{"formula": "ilmenite-type ZnSnO3", "sg": "R-3", "case": "neutral Zn vacancy, 40-atom cell", "xc": "DFT-PBE", "mean outward shift of the defect site's first shell of neighbours [Å]": 0.128, "largest shift of a host atom [Å]": 0.175}
{"formula": "ordered Sn₀.₅Ge₀.₂₅Si₀.₂₅(11-20) surface", "sg": "P3m1", "case": "hydrogen-terminated film, 6.3 Å thick", "xc": "DFT-r2SCAN", "electron affinity [eV]": 3.26}